Relaxed structures from a DFT study of Ga on As's site near the interface of Al2O3 on In0.5Ga0.5As(110)

They can include metastable forms and reference structures, such as a clean host or a free molecule. Learned potentials proposed many of the starting structures, and made any amorphous part.

A periodic cell (Al60As53Ga31H4In24O90, charge +1, net moment 1 μB), relaxed in HSE06:
262
Lattice="11.849 0 0 0 12.4576 0 0.4713 -0.3127 30.4117" pbc="T T T"
As 1.638 4.147 0.222
As 1.627 8.234 0.191
As 7.361 8.259 0.185
As 1.641 -0.002 0.31
As 7.812 4.136 0.427
Ga 3.095 6.199 0.509
Ga 9.076 1.906 0.634
Ga 8.901 6.449 0.651
Ga 8.947 10.026 0.718
Ga 2.728 10.306 0.82
As 7.751 12.282 0.831
Ga 2.761 2.109 0.902
H 8.572 12.293 2.107
In 0.22 4.134 2.426
In 0.282 8.225 2.436
In 6.125 4.172 2.495
In 6.064 8.216 2.466
In 0.181 12.369 2.488
As 10.492 2.032 2.629
As 4.448 6.168 2.597
As 10.446 6.207 2.561
As 4.416 10.262 2.602
As 10.467 10.253 2.629
As 4.468 2.128 2.654
In 5.843 12.403 2.685
Ga 8.987 2.013 4.619
As 7.662 4.11 4.623
Ga 9.033 6.192 4.613
As 1.75 8.226 4.614
As 7.651 8.258 4.572
Ga 9.014 10.323 4.638
As 1.738 12.404 4.62
Ga 3.082 2.048 4.727
As 1.715 4.127 4.672
Ga 3.154 6.178 4.685
Ga 3.082 10.313 4.683
As 7.597 12.399 4.659
In 0.14 -0.061 6.682
As 10.345 1.976 6.704
In 6.06 4.109 6.71
In 11.855 4.083 6.684
As 4.5 6.204 6.74
As 10.364 6.21 6.717
In 0.137 8.263 6.663
In 6.096 8.268 6.671
As 4.488 10.334 6.71
As 10.383 10.333 6.693
In 6.057 -0.037 6.772
As 4.439 2.041 6.8
Ga 1.955 4.117 8.628
As 1.718 8.313 8.748
As 7.652 -0.06 8.835
Ga 8.994 2.017 8.778
As 7.648 4.093 8.799
Ga 8.994 6.177 8.776
Ga 3.072 6.278 8.779
As 7.664 8.265 8.773
Ga 3.121 10.319 8.758
Ga 9.039 10.332 8.765
As 1.707 12.328 8.779
Ga 3.031 1.906 8.884
As 4.5 6.2 10.803
As 10.388 6.224 10.846
As 4.501 10.325 10.795
As 10.37 10.322 10.842
In 6.07 -0.052 10.919
In 12.014 -0.097 10.883
As 10.346 1.939 10.872
As 4.467 2.004 10.915
In 6.047 4.095 10.876
In 0.175 8.289 10.852
In 6.092 8.256 10.861
In 11.767 4.058 11.132
Ga 3.157 6.216 12.848
As 1.767 -0.096 12.948
As 1.827 4.094 12.893
As 1.771 8.267 12.911
Ga 3.184 10.323 12.864
Ga 8.946 10.346 12.863
As 7.6 -0.031 13.027
Ga 3.154 1.964 13.018
Ga 8.975 2.015 12.996
As 7.618 4.105 12.98
Ga 9.008 6.168 12.969
As 7.639 8.232 12.959
In 11.868 -0.118 14.895
In 11.959 8.324 14.941
As 10.289 10.29 14.871
As 4.607 10.383 14.87
As 10.472 2.045 14.973
In 12.054 4.098 15.015
As 4.399 6.154 14.97
As 10.452 6.17 14.99
In 6.024 8.205 15.048
In 6.032 4.085 15.104
As 4.474 2.005 15.157
In 6.24 -0.005 15.318
Ga 2.631 6.453 16.687
Ga 3.045 10.306 16.731
As 1.65 -0.087 16.914
Ga 8.929 10.271 16.933
Ga 2.818 2.042 17.027
As 7.923 3.845 16.966
Ga 9.023 6.031 17.014
As 1.4 8.488 17.135
As 7.583 8.075 17.173
Ga 9.601 1.78 17.311
As 1.502 4.261 17.295
As 7.822 -0.008 17.435
H 4.006 10.421 17.987
H 7.113 4.007 18.233
O 3.588 6.63 18.331
O 10.326 9.988 18.294
O 10.813 2.821 18.453
O 3.393 1.457 18.899
O 9.962 5.543 18.852
O 10.476 0.485 19.023
O 4.982 4.058 19.147
Al 11.325 4.437 19.1
Al 10.972 11.342 19.217
Al 2.097 0.136 19.29
Al 3.801 5.283 19.413
Al 3.854 7.845 19.577
Al 7.031 8.441 19.624
O 5.157 9.022 19.58
Al 9.729 9.102 19.728
O 8.039 9.871 19.688
O 0.784 11.179 19.725
O 8.752 7.659 19.871
Al 11.164 1.819 19.962
Al 4.016 2.682 19.999
O 6.256 11.563 20.072
O 2.769 4.087 20.224
O 3.189 11.267 20.239
O 1.101 1.357 20.272
Al 8.987 6.026 20.253
O 2.282 8.358 20.338
Al 4.846 10.607 20.335
O 5.927 2.293 20.427
Al 6.234 4.009 20.412
O 0.696 5.694 20.401
O 7.34 5.377 20.536
O 4.517 6.503 20.524
Al 1.872 10.1 20.53
O 10.924 3.601 20.735
O 11.274 8.535 20.665
Al 6.301 0.668 20.773
O 10.062 10.737 20.765
Al 8.078 11.19 20.774
Al 0.773 7.387 20.893
O 8.032 0.516 21.115
O 6.688 7.943 21.394
Al 1.651 4.613 21.489
Al 5.927 6.319 21.611
O 10.656 1.186 21.682
O 3.536 2.147 21.678
Al 1.847 1.784 21.799
O 5.433 4.504 21.92
O 9.816 5.926 21.868
Al 11.171 9.942 21.976
O 5.215 0.404 22.08
O 1.179 9.955 22.148
O 4.963 10.179 22.105
Al 9.001 1.4 22.233
Al 10.195 4.194 22.242
O 7.743 10.478 22.402
O 1.126 3.201 22.515
O 8.731 3.132 22.609
Al 6.44 9.25 22.552
O 2.611 5.437 22.713
O 0.557 7.067 22.701
O 1.401 0.503 22.963
Al 4.806 1.964 23.001
Al 10.619 7.145 23
Al 11.454 0.416 23.055
O 5.18 6.589 23.175
O 10.417 8.873 23.183
Al 4.74 11.597 23.241
Al 4.307 5.026 23.339
O 11.03 11.235 23.294
O 8.93 0.429 23.712
O 11.12 4.383 23.715
Al 1.95 9.662 23.716
O 2.873 8.178 23.827
O 6.432 1.955 23.889
Al 1.95 6.615 23.912
O 4.261 3.412 24.044
Al 7.94 11.383 23.958
Al 7.579 3.287 24.114
O 3.19 10.893 24.134
O 4.073 0.731 24.165
O 6.119 8.726 24.181
O 6.239 11.679 24.187
Al 0.451 2.991 24.291
O 11.166 1.557 24.36
Al 4.509 7.646 24.4
Al 2.33 0.567 24.489
O 10.11 6.703 24.618
Al 10.706 10.036 24.598
O 6.917 4.741 24.657
O 3.578 6.023 24.905
O 0.683 9.683 24.911
O 2.046 2.24 24.961
O 8.858 10.273 24.955
Al 9.495 1.275 25.224
Al 5.98 0.654 25.276
O 8.805 2.908 25.349
Al 11.219 5.334 25.255
O 0.892 6.392 25.385
Al 3.684 2.786 25.577
O 12.07 3.836 25.847
Al 6.538 8.496 25.896
O 2.039 -0.198 26.04
O 7.703 0.456 25.952
Al 3.31 11.032 25.972
O 7.512 7.002 26.069
O 4.806 8.166 26.119
Al 9.26 7.024 26.15
O 5.001 1.799 26.34
Al 6.836 5.301 26.285
O 4.919 11.47 26.302
O 10.763 10.312 26.374
Al 3.768 5.611 26.636
O 2.981 3.986 26.734
O 10.19 5.646 26.755
O 2.509 9.712 26.818
Al 0.644 9.944 26.766
Al 8.971 10.092 26.779
O 10.077 1.407 26.873
O 7.123 9.809 26.913
O 5.357 5.432 27.07
Al 1.169 6.81 27.133
Al 8.967 3.04 27.15
Al 1.308 3.663 27.227
O 9.438 8.363 27.276
O 2.885 6.962 27.428
O 7.713 4.295 27.482
Al 3.724 8.564 27.504
O 12.142 8.27 27.578
Al 7.906 0.331 27.715
Al 5.745 10.727 27.679
Al 1.748 0.321 27.816
O 0.935 1.981 27.822
O 0.736 5.258 27.942
O 0.49 11.459 27.957
O 9.061 11.46 27.971
Al 4.948 1.2 28.083
O 3.381 0.543 28.246
Al 11.074 1.852 28.232
O 6.272 -0.133 28.292
O 8.03 1.977 28.268
O 10.388 3.5 28.306
Al 10.849 5.2 28.337
O 4.726 9.576 28.468
Al 10.654 8.246 28.608
Al 6.939 3.304 28.849
Al 10.71 11.476 28.767
O 5.422 2.554 29.031
O 10.504 6.595 29.341
O 10.686 0.706 29.493
O 10.571 9.807 29.477
H 4.641 5.875 29.772

A periodic cell (Al60As53Ga31H4In24O90), relaxed in HSE06:
262
Lattice="11.849 0 0 0 12.4576 0 0.4713 -0.3127 30.4117" pbc="T T T"
As 1.627 8.226 0.208
As 7.373 8.255 0.202
As 1.573 4.139 0.349
As 1.632 12.447 0.332
As 7.813 4.146 0.448
Ga 3.069 6.17 0.548
Ga 9.087 1.927 0.665
Ga 8.916 6.449 0.682
Ga 8.95 10.04 0.727
As 7.751 12.299 0.843
Ga 2.719 10.299 0.858
Ga 2.722 2.099 0.97
H 8.567 12.299 2.123
In 6.11 4.157 2.52
In 0.282 8.207 2.456
In 6.048 8.201 2.481
In 0.177 12.358 2.52
In 0.223 4.117 2.603
As 4.425 6.148 2.627
As 10.442 6.195 2.602
As 10.471 10.238 2.636
As 4.407 10.252 2.634
As 10.485 2.016 2.675
As 4.442 2.119 2.701
In 5.836 12.398 2.718
As 7.654 4.084 4.637
Ga 9.002 6.181 4.637
As 1.739 8.194 4.637
As 7.634 8.248 4.58
Ga 9.021 10.297 4.647
Ga 8.979 1.989 4.665
Ga 3.135 6.136 4.735
Ga 3.066 10.285 4.724
As 1.724 12.379 4.653
As 7.61 12.359 4.668
Ga 3.069 2.025 4.8
As 1.673 4.096 4.894
In 6.053 4.054 6.729
As 4.531 6.173 6.741
As 10.3 6.209 6.743
In 0.122 8.226 6.688
In 6.081 8.248 6.681
As 10.376 10.301 6.712
In 0.135 12.367 6.731
As 10.314 1.928 6.758
As 4.496 1.95 6.799
As 4.451 10.285 6.757
In 6.062 12.337 6.77
In 11.753 4.082 6.969
Ga 8.947 1.924 8.827
As 7.639 4.039 8.812
Ga 1.983 4.054 8.795
Ga 3.096 6.192 8.751
Ga 8.936 6.17 8.81
As 1.714 8.232 8.757
As 7.615 8.246 8.794
Ga 3.062 10.278 8.812
Ga 9.023 10.283 8.785
As 1.717 12.329 8.81
Ga 3.092 1.918 8.87
As 7.612 12.313 8.858
In 11.748 4.006 10.661
As 4.498 6.137 10.794
In 11.972 8.201 10.827
As 4.482 1.905 10.919
As 10.29 1.883 10.911
In 6.014 4.014 10.868
As 10.31 6.159 10.87
In 6.054 8.206 10.888
As 4.449 10.255 10.867
As 10.355 10.265 10.857
In 11.978 12.325 10.885
In 6.047 12.311 10.955
As 1.713 4.022 12.709
Ga 3.101 6.097 12.797
Ga 8.919 6.069 12.937
As 1.739 8.174 12.877
Ga 3.136 10.245 12.947
Ga 8.914 10.289 12.872
Ga 3.096 1.939 12.961
Ga 8.935 1.93 13.01
As 7.556 4.006 12.987
As 7.602 8.17 12.981
As 1.746 12.302 12.955
As 7.549 -0.124 13.073
In 11.826 8.16 14.797
In 12.041 4.022 14.905
As 10.351 6.026 14.936
As 4.34 6.078 14.936
As 10.284 10.223 14.855
In 11.881 12.261 14.918
As 10.472 1.959 14.966
As 4.5 10.253 15.043
As 4.426 1.937 15.118
In 5.977 4.02 15.105
In 5.994 8.118 15.061
In 6.168 -0.092 15.358
Ga 2.561 6.334 16.638
Ga 2.763 9.936 16.758
Ga 8.95 10.249 16.922
Ga 2.818 1.956 17.003
As 7.889 3.813 16.96
Ga 8.997 6.002 17.011
As 1.686 12.22 16.961
As 1.08 8.192 17.071
As 1.463 4.151 17.239
As 7.584 8.054 17.179
Ga 9.564 1.786 17.272
As 7.823 -0.041 17.432
O 3.555 6.66 18.238
H 3.492 9.492 18.21
H 7.124 3.89 18.264
O 10.362 10.003 18.29
O 10.755 2.819 18.445
O 9.949 5.547 18.832
O 3.407 1.48 18.896
O 10.495 0.485 19.024
O 4.981 4.12 19.111
Al 11.305 4.428 19.054
Al 11.019 11.355 19.205
Al 2.122 0.155 19.304
Al 3.821 5.379 19.386
Al 3.86 8.008 19.359
Al 7.067 8.489 19.627
O 5.263 9.106 19.585
Al 9.763 9.138 19.733
O 8.081 9.914 19.687
O 0.818 11.201 19.767
Al 11.166 1.831 19.944
O 8.789 7.697 19.864
Al 4.016 2.749 19.965
O 6.297 11.621 20.086
O 2.792 4.161 20.195
Al 9 6.062 20.238
O 3.251 11.282 20.208
O 1.116 1.39 20.257
O 2.292 8.387 20.296
O 5.939 2.356 20.419
Al 6.236 4.076 20.369
O 0.706 5.736 20.392
O 4.555 6.65 20.401
Al 4.911 10.646 20.384
O 7.349 5.43 20.507
Al 1.929 10.117 20.528
O 10.948 3.627 20.713
O 11.297 8.571 20.675
Al 6.331 0.733 20.769
O 10.097 10.773 20.765
Al 8.117 11.245 20.761
Al 0.806 7.426 20.868
O 8.062 0.576 21.113
O 6.743 7.992 21.404
Al 1.668 4.665 21.463
Al 5.901 6.407 21.547
O 3.552 2.197 21.649
O 10.682 1.225 21.678
Al 1.864 1.83 21.78
O 5.404 4.594 21.856
O 9.839 5.965 21.852
Al 11.213 9.981 21.969
O 5.244 0.454 22.075
O 1.225 9.99 22.148
O 5.004 10.227 22.142
Al 9.032 1.452 22.233
Al 10.232 4.239 22.217
O 7.775 10.533 22.398
O 1.15 3.248 22.496
O 8.767 3.183 22.604
Al 6.488 9.289 22.561
O 2.624 5.485 22.697
O 0.584 7.114 22.692
O 1.429 0.549 22.949
Al 11.483 0.457 23.046
Al 4.823 2.017 22.975
Al 10.647 7.19 22.982
O 5.173 6.658 23.127
O 10.448 8.918 23.182
Al 4.32 5.083 23.304
O 11.068 11.276 23.291
Al 4.775 11.657 23.258
O 8.962 0.48 23.711
O 11.15 4.428 23.697
Al 1.979 9.709 23.719
O 2.898 8.227 23.838
O 6.464 2.02 23.871
Al 1.971 6.665 23.896
Al 7.976 11.432 23.95
O 4.29 3.466 24.015
O 4.097 0.791 24.149
Al 7.622 3.346 24.104
O 3.206 10.957 24.136
O 6.162 8.76 24.186
O 6.279 11.749 24.196
O 11.197 1.601 24.349
Al 0.48 3.036 24.268
Al 4.537 7.69 24.39
Al 2.357 0.602 24.477
O 6.944 4.79 24.65
O 10.136 6.744 24.605
Al 10.736 10.078 24.593
O 2.073 2.281 24.943
O 3.613 6.062 24.888
O 0.712 9.727 24.913
O 8.887 10.325 24.953
Al 9.533 1.327 25.222
Al 11.248 5.377 25.239
Al 6.046 0.744 25.253
O 8.841 2.961 25.345
O 0.922 6.43 25.378
Al 3.713 2.827 25.547
O 12.094 3.876 25.827
Al 6.567 8.528 25.902
O 2.058 -0.148 26.037
O 7.743 0.526 25.953
Al 3.324 11.075 25.979
O 7.544 7.037 26.073
Al 9.294 7.062 26.145
O 4.833 8.198 26.112
O 5.028 1.839 26.322
Al 6.865 5.339 26.284
O 4.934 11.48 26.301
O 10.789 10.343 26.371
Al 3.796 5.65 26.619
O 3.009 4.022 26.712
O 10.231 5.687 26.749
O 2.53 9.75 26.823
Al 0.666 9.976 26.769
Al 9.001 10.129 26.778
O 10.118 1.461 26.869
O 7.155 9.845 26.913
O 5.384 5.471 27.062
Al 1.196 6.842 27.13
Al 9.001 3.08 27.151
Al 1.334 3.695 27.197
O 9.467 8.398 27.274
O 2.912 6.997 27.416
O 7.742 4.331 27.479
Al 3.751 8.599 27.497
O 12.166 8.3 27.578
Al 7.931 0.371 27.716
Al 5.768 10.757 27.675
Al 1.768 0.361 27.814
O 0.962 2.026 27.823
O 0.774 5.282 27.935
O 0.51 11.497 27.956
O 9.09 11.502 27.964
Al 4.969 1.235 28.07
O 3.403 0.575 28.24
Al 11.1 1.895 28.247
O 6.295 -0.097 28.278
O 8.067 2.015 28.269
O 10.414 3.542 28.309
Al 10.885 5.237 28.338
O 4.762 9.596 28.465
Al 10.678 8.275 28.613
Al 6.969 3.337 28.849
Al 10.734 11.511 28.779
O 5.449 2.594 29.002
O 10.531 6.625 29.342
O 10.707 0.74 29.498
O 10.583 9.838 29.477
H 4.59 5.81 29.788

A periodic cell (Al60As53Ga31H4In24O90, charge -1, net moment 1 μB), relaxed in HSE06:
262
Lattice="11.849 0 0 0 12.4576 0 0.4713 -0.3127 30.4117" pbc="T T T"
As 1.622 4.146 0.187
As 1.613 8.246 0.187
As 7.362 8.264 0.181
As 1.628 0.013 0.308
As 7.804 4.146 0.438
Ga 3.082 6.203 0.496
Ga 9.065 1.917 0.666
Ga 8.899 6.456 0.673
Ga 8.945 10.029 0.729
Ga 2.711 10.318 0.826
As 7.737 12.288 0.821
Ga 2.753 2.124 0.9
H 8.552 12.294 2.102
In 0.24 4.144 2.433
In 0.276 8.227 2.45
In 6.101 4.181 2.511
In 6.04 8.228 2.463
In 0.169 12.385 2.501
As 10.487 2.05 2.638
As 4.422 6.178 2.585
As 10.44 6.208 2.566
As 4.39 10.274 2.604
As 10.466 10.259 2.629
As 4.446 2.135 2.651
In 5.828 12.412 2.7
As 1.719 -0.041 4.629
Ga 8.978 2.024 4.644
As 7.649 4.121 4.619
Ga 9.008 6.212 4.626
As 1.731 8.224 4.628
As 7.626 8.277 4.559
Ga 9.009 10.329 4.646
As 7.601 12.396 4.647
Ga 3.058 2.077 4.743
As 1.656 4.132 4.687
Ga 3.123 6.156 4.689
Ga 3.055 10.319 4.703
In 0.121 -0.027 6.713
As 10.328 2.012 6.706
In 6.036 4.104 6.71
As 4.488 6.204 6.728
As 10.321 6.21 6.706
In 0.108 8.252 6.691
In 6.064 8.264 6.667
As 4.46 10.33 6.723
As 10.377 10.345 6.701
In 6.048 -0.049 6.755
As 4.464 2.011 6.77
In 11.877 4.119 6.838
As 1.725 -0.055 8.781
As 7.623 -0.062 8.835
Ga 8.978 2.011 8.792
Ga 1.814 4.112 8.764
As 7.629 4.099 8.796
Ga 3.046 6.177 8.764
Ga 8.971 6.2 8.793
As 1.716 8.275 8.754
As 7.629 8.279 8.772
Ga 3.048 10.335 8.764
Ga 9.01 10.341 8.771
Ga 3.046 2.051 8.855
In 11.883 4.088 10.748
In 11.97 -0.045 10.845
As 4.481 6.204 10.802
In 11.969 8.258 10.826
As 4.468 10.327 10.795
As 10.36 10.334 10.842
In 6.048 -0.055 10.934
As 4.469 1.99 10.916
As 10.323 2.001 10.879
In 6.016 4.096 10.869
As 10.337 6.197 10.876
In 6.057 8.258 10.867
As 1.734 4.094 12.847
Ga 3.105 6.171 12.826
As 1.74 -0.078 12.922
Ga 8.952 2.026 12.944
Ga 8.97 6.179 12.946
As 1.743 8.256 12.887
Ga 3.141 10.327 12.855
Ga 8.927 10.354 12.861
As 7.585 -0.033 13.041
Ga 3.107 2.012 12.982
As 7.585 4.112 12.983
As 7.606 8.248 12.973
In 11.849 -0.105 14.866
As 10.458 2.062 14.923
In 11.947 8.315 14.919
As 10.283 10.29 14.87
As 4.553 10.389 14.89
In 12.056 4.109 14.974
As 4.35 6.162 14.966
As 10.43 6.169 14.974
In 5.979 8.215 15.039
As 4.433 1.995 15.145
In 5.966 4.087 15.068
In 6.215 -0.012 15.318
Ga 2.599 6.449 16.692
Ga 2.992 10.285 16.747
As 1.601 -0.097 16.931
As 7.871 3.885 16.936
Ga 8.94 10.279 16.933
Ga 2.795 2.021 17.016
Ga 9.009 6.056 16.979
As 1.347 8.463 17.147
Ga 9.495 1.859 17.184
As 7.566 8.088 17.169
As 1.468 4.242 17.306
As 7.821 0.005 17.442
H 3.93 10.37 18.029
H 7.13 3.981 18.252
O 3.582 6.628 18.331
O 10.336 9.96 18.304
O 10.732 2.751 18.421
O 9.951 5.514 18.837
O 3.398 1.441 18.904
Al 11.273 4.356 19.01
O 10.45 0.42 19.109
O 4.981 4.052 19.144
Al 10.999 11.305 19.223
Al 2.103 0.131 19.29
Al 3.79 5.274 19.404
Al 3.869 7.841 19.57
Al 7.047 8.43 19.619
O 5.172 9.017 19.588
Al 9.744 9.083 19.741
O 8.054 9.856 19.698
O 0.808 11.154 19.743
Al 11.145 1.778 19.946
O 8.768 7.641 19.88
Al 4.021 2.67 19.996
O 6.275 11.554 20.076
O 2.786 4.069 20.236
Al 9.006 6.006 20.248
O 1.099 1.347 20.268
Al 4.864 10.603 20.338
O 3.212 11.278 20.268
O 5.939 2.288 20.424
Al 6.237 4.006 20.401
O 2.318 8.368 20.358
O 7.351 5.367 20.54
O 0.762 5.724 20.451
O 4.53 6.491 20.516
Al 1.907 10.101 20.552
O 10.939 3.588 20.694
O 11.293 8.517 20.689
Al 6.323 0.663 20.766
O 10.074 10.701 20.784
Al 8.111 11.185 20.771
Al 0.814 7.397 20.922
O 8.048 0.508 21.128
O 6.701 7.934 21.395
Al 1.673 4.614 21.494
Al 5.937 6.311 21.605
O 10.675 1.203 21.71
O 3.545 2.13 21.68
Al 1.85 1.779 21.791
O 5.445 4.494 21.92
O 9.845 5.911 21.864
Al 11.191 9.925 21.985
O 5.246 0.403 22.083
O 4.983 10.177 22.114
Al 9.017 1.398 22.241
Al 10.238 4.178 22.222
O 1.2 9.945 22.164
O 7.76 10.471 22.402
O 1.137 3.196 22.516
O 8.757 3.132 22.607
Al 6.458 9.243 22.55
O 2.628 5.423 22.735
O 0.584 7.085 22.736
O 1.416 0.497 22.964
Al 4.822 1.96 22.996
Al 10.643 7.136 23
Al 11.47 0.411 23.065
O 5.196 6.582 23.174
O 10.43 8.864 23.196
Al 4.763 11.598 23.244
Al 4.324 5.018 23.342
O 11.048 11.228 23.299
O 8.949 0.425 23.719
O 11.14 4.37 23.716
Al 1.971 9.654 23.729
O 2.899 8.173 23.841
O 6.456 1.959 23.887
Al 1.971 6.61 23.925
O 4.283 3.405 24.048
Al 7.961 11.376 23.952
Al 7.608 3.289 24.109
O 3.205 10.894 24.141
O 4.093 0.725 24.16
O 6.141 8.718 24.182
O 6.264 11.683 24.191
Al 0.473 2.981 24.297
O 11.189 1.545 24.378
Al 4.533 7.636 24.407
Al 2.349 0.553 24.488
O 10.13 6.69 24.618
Al 10.724 10.029 24.601
O 6.942 4.741 24.654
O 3.604 6.017 24.915
O 0.701 9.675 24.919
O 2.069 2.229 24.956
O 8.873 10.269 24.956
Al 9.513 1.271 25.232
Al 6.014 0.664 25.269
O 8.828 2.907 25.349
Al 11.242 5.323 25.259
O 0.912 6.384 25.396
Al 3.698 2.777 25.578
O 12.099 3.83 25.853
Al 6.56 8.491 25.899
O 2.052 -0.202 26.045
O 7.726 0.464 25.957
Al 3.326 11.033 25.984
O 7.533 6.997 26.068
O 4.83 8.158 26.125
Al 9.283 7.016 26.151
O 5.021 1.792 26.333
Al 6.858 5.296 26.284
O 4.939 11.453 26.3
O 10.779 10.308 26.371
Al 3.785 5.602 26.645
O 2.997 3.977 26.738
O 10.207 5.634 26.755
O 2.528 9.706 26.822
Al 0.659 9.94 26.772
Al 8.992 10.087 26.781
O 10.093 1.409 26.879
O 7.145 9.804 26.914
O 5.378 5.423 27.065
Al 1.186 6.809 27.143
Al 8.99 3.038 27.154
Al 1.325 3.658 27.252
O 9.459 8.358 27.271
O 2.903 6.957 27.428
O 7.736 4.293 27.478
Al 3.743 8.559 27.511
O 12.154 8.268 27.576
Al 7.93 0.332 27.722
Al 5.767 10.723 27.679
Al 1.764 0.308 27.842
O 0.951 1.967 27.822
O 0.748 5.26 27.945
O 0.504 11.443 27.957
O 9.081 11.457 27.967
Al 4.97 1.196 28.078
O 3.409 0.526 28.227
Al 11.091 1.844 28.245
O 6.293 -0.136 28.287
O 8.049 1.979 28.27
O 10.41 3.496 28.307
Al 10.862 5.198 28.347
O 4.752 9.57 28.466
Al 10.669 8.243 28.616
Al 10.727 11.471 28.781
Al 6.96 3.307 28.855
O 5.44 2.558 29.01
O 10.514 6.596 29.337
O 10.701 0.693 29.493
O 10.58 9.803 29.475
H 4.615 5.89 29.743
